DFT results

Within r2SCAN+rVV10, orthorhombic Ho2Mg in Cmcm, no. 63 is found to have a density of 7.04 g/cm³ and a states at Fermi level of 0.94 per eV per atom.